We ran r2SCAN + a Boltzmann size-effect model on α-MoSi2 (monocrystalline with (101) top facet, current flow in the plane of that facet and normal to [010], zero surface specularity) (remark: not checked against measurements; its bulk resistivity comes from a calculation that missed its lab check) and found that its resistivity of a 5 nm wide square wire at 295 K is 93.0 μΩ cm, its resistivity of a 10 nm wide square wire at 295 K is 54.3 μΩ cm and its resistivity of a 20 nm wide square wire at 295 K is 33.9 μΩ cm.
When an In atom (bonded to 5 O at 2.09 to 2.36 Å) in amorphous indium gallium zinc oxide with an atomic ratio of In:Ga:Zn = 5:1:6 (defect-free, melt-quenched sample 3) is calculated with r2SCAN with semicore states (remark: such values missed their lab check, which had only other elements; a learned potential made the glass), the ¹¹⁵In NMR quadrupolar coupling parameter C_Q is 234 MHz.
When the reaction MoOF3* + H2 → MoHF3(OH)* on β-Si3N4(0001) with 6.0 OH and 6.0 NH per nm², carrying the product of O-H* + MoOF4 → O-MoOF3* + HF (supercell area 1.50 nm², p_gas = 10 Pa) is calculated with transition-state theory on optB88-vdW//r2SCAN+rVV10 (remark: not checked against measurements; the precursor's own reaction is doubtful; the slab has a lower form; with estimated vibrations), the common logarithm of the forward reaction rate coefficient (per second, from the adsorbed state) at 250 °C is -10.4.
When a free-standing (011) film of 8 cation layers cut from polar orthorhombic (Pca21) HfO2 (polar axis c, 1×2 cell, with 3 × (F⁻ added on the positive face and O replaced by F on the negative face) per 74 Å² cell) is calculated with one-shot HSE06 on r2SCAN+rVV10 orbitals and geometries (remark: not checked against measurements; includes the effect of the field from its faces' net charge; it may have no barrier to the lower form; rough, as the bare film leaves this phase; only metastable), the reaction energy ΔEr of the bare film with HF, releasing H2O, per pair of charges placed on the faces (negative if exothermic) is -1.883 eV.
When electron-attachment-induced OAc loss from gas-phase In(OAc)2 giving In(OAc)⁻ is calculated with B2GP-PLYP-D3(BJ)//ωB97X-D3(BJ) (remark: not checked against measurements), the thermodynamic energy threshold E_thr at 0 K is 1.83 eV.
We ran DFT (r2SCAN) on Si:In (Fd-3m, [In] = 2.3×10²⁰ cm⁻³, 0.463% of Si sites) (periodic charge-neutral doping, pristine r2SCAN lattice constants, SOC not included) (remark: the same calculation in HSE06 missed its lab check) and found that its calculated doping-induced band gap change between the host-like band edges is -0.068 eV.
When the initial uptake of tricarbonyl(trimethylenemethane)ruthenium with no inhibitor on clean (001) surface of C54-phase TiSi2 compared with an amorphous SiO2 surface bearing 4.1 OH/nm² (precursor pressure of 10 Pa) is calculated with transition-state theory on r2SCAN+rVV10 (no better than guessing on published processes) (remark: this method missed its lab check on sticking probabilities; first steps on ideal surfaces, not a film's selectivity; one patch of a glass that a learned potential made; the reference surface relaxed to a lower form; the slab has a lower form; this approach missed its lab check on selectivity; uptake on TiSi2(001) may be too high), the log10 of the uptake rate on TiSi2(001) over that on SiO2 at 150 °C is 7.6.
When phosphorus diffusing interstitially in RuAl (space group No. 221) is calculated with r2SCAN+rVV10 on rescaled r2SCAN geometries (remark: not checked against measurements), the 3D migration energy barrier Em without zero-point correction is 0.34 eV and the activation energy for three-dimensional migration including r2SCAN zero-point energy is 0.31 eV.
We ran r2SCAN+rVV10 on FE KNbO3 (tetragonal, P4mm, (001) orientation) between the Ni-terminated faces of two NiAl(001) electrodes shorted together (ferroelectric thickness 17 cation layers, NbO2 terminal planes, CsCl-structure NiAl contacts strained to match the film, ideally abrupt interfaces, one domain) (remark: not checked against measurements) and found that its out-of-plane strain at the film center relative to bulk with the same in-plane lattice parameters is -0.6 % and its mean out-of-plane polar shift between the cation and anion sublattices in the bulk is 0.14 Å.
We ran HSE06 (partly with r2SCAN force constants) + T-matrix and Boltzmann transport on Hf_{Ga} in alpha-GaN (defects of charge +1 at 1×10²⁰ cm⁻³, no scattering by free electrons or holes, mean over crystal directions) (remark: the same calculation in r2SCAN missed its lab check on dopants that give free carriers; the defect's scattering is probably a little low; from a small supercell, whose images affect the defect strongly) and found that its reduction in lattice thermal conductivity at 300 K is 55 % and its thermal resistivity increment ΔW (300 K) is 5.2 m K/kW.
We ran PBEsol on rescaled r2SCAN geometries on an isolated 1.37 nm thick (100) slab of ZrN (space group No. 225) (6-monolayer film, J ∥ [011], 300 K) (remark: not checked against measurements) and found that its ballistic conductance per width G/W at -0.2 eV relative to the Fermi level is 16.6 G₀/nm, its ballistic conductance per width G/W at -0.1 eV relative to the Fermi level is 16.5 G₀/nm, its ballistic conductance per width G/W at +0.1 eV relative to the Fermi level is 16.9 G₀/nm and its ballistic conductance per width G/W at +0.2 eV relative to the Fermi level is 17.9 G₀/nm.
We ran r2SCAN+rVV10 on the reaction Si-O + H2O → Si-OH + H-O of one molecule with one Si-O bond in amorphous SiO2 of ordinary density, built by bond switching (at one 1.6 Å bond picked as typical, with the attacked Si bonded to 4 O, and the leaving O to 2 Si at an angle of 156° to the bond, with the molecule beside it, before it reacts) (remark: the glass is a bond-switching model) and found that its distance between the attacked Si and the leaving O is 1.60 Å, its distance from the molecule-derived O to the attacked Si site is 3.51 Å, its distance of the transferred hydrogen atom from the molecule's oxygen atom is 0.97 Å and its distance between the leaving-group oxygen and the transferring hydrogen is 3.84 Å.